DFT results

When the added Co atom (originally bonded to 4 Cl) carrying 2 Me2amd (the surface has 2 Cl fewer; Me2amd = N,N'-dimethylacetamidinate) on CoCl2(10-14) slab with one more CoCl2 unit (1.49 nm² cell) is calculated with r2SCAN+rVV10 (remark: another spin state is close in energy), the atomic charge of Co from Bader analysis is 1.09 e, the combined Bader charge of the ligands is -0.76 e, the displacement of the Co atom away from the surface is 0.55 Å, the shortest cobalt–surface bond length is 2.41 Å and the number of bonds anchoring the cobalt atom to the surface that remain is 1.